AuLaS2 [Pnnm, No. 58] / DFT-r2SCAN / m_e*: 0.39 m_0
Cd2ZnO3 [Cc] / r2SCAN+D4 (remark: doubtful: the gap is so narrow that the bands may be inverted) / m_e*: 0.06 m_0
HTe2Y [P21/m, No. 11] / GLLB-SC / m_e*: 0.68 m_0
BaBi2O6 [P-31m, No. 162] / PBEsol+D3(BJ) / m_e*: 0.42 m_0
C2CdN2Se2 [C2/c, No. 15] / DFT-r2SCAN / m_e*: 1.21 m_0
NiO6SeSr [P312, No. 149] / HLE16 / m_e*: 2.25 m_0
LaO8Si2Ta [I-4, No. 82] / r2SCAN-L (remark: doubtful) / m_e*: 3.89 m_0
Al2KNbO6 [R3, No. 146] / DFT-r2SCAN / m_e*: 2.04 m_0
CaCd2Se4Zn [R3m, No. 160] / DFT-r2SCAN / m_e*: 0.14 m_0
GaNaSe2 [P-3m1, No. 164] / DFT-HSE06 / m_e*: 0.38 m_0
HRbSbSc [P3m1, No. 156] / DFT-PBEsol (remark: doubtful) / m_e*: 2.40 m_0
HgMg2S2Te2Zn [Fmm2, No. 42] / PBEsol+U / m_e*: 0.14 m_0
Ca3Hf2O7 [I4/mmm, No. 139] / DFT-PBEsol / m_e*: 0.51 m_0
CaI6RbSb [P312, No. 149] / DFT-PBEsol / m_e*: 0.97 m_0
In4P5Y [I-4m2, No. 119] / DFT-r2SCAN / m_e*: 0.12 m_0
Al2B2CaO7 [R32, No. 155] / DFT-PBEsol / m_e*: 0.54 m_0